Simulation summary

TaB2 [P6/mmm], H trapped at a vacancy of Ta, H next to 1 B
functional: DFT-r2SCAN
remark: the real crystal is probably full of vacancies, unlike this ideal one
lowest of the three local vibrational mode energies of H (host atoms fixed): 102 meV
energy quantum of the second-highest of the three localised hydrogen vibrations with the host held fixed: 118 meV
vibrational quantum hν of H in a rigid host (stiffest of three modes): 176 meV

the reaction CHC(C)O* → CC(C)O* + H* on Mo(321)
functional: rev-vdW-DF2
remark: this method missed its lab check
intrinsic activation energy of the surface step, from the adsorbed reactant: 0.95 eV

3C polytype of SiC (F-43m) with bismuth substituting for 6.25% of the carbon at a dopant density of 3.0×10²¹ cm⁻³, periodic charge-neutral doping, pristine r2SCAN lattice constants, SOC not included
functional: DFT-r2SCAN
remark: not checked against measurements
change in CBM energy due to doping, with the host atom cores as reference: -0.255 eV
band-unfolding weight of the CBM state: 93 %
proportion of the CBM wavefunction residing on Bi: 5.9 %

H-transfer step from adsorbed CH$_3$N(CH$_2$)CHCN(CH$_3$)CH$_3$ to the Co(0001) surface, CH$_3$N(CH$_2$)CHCN(CH$_3$)CH$_3$* → CH$_3$N(CH)CHCN(CH$_3$)CH$_3$* + H*
functional: r2SCAN+rVV10//rev-vdW-DF2
remark: the same calculation in rev-vdW-DF2 missed its lab check
intrinsic activation energy of the surface step, from the adsorbed reactant: 0.58 eV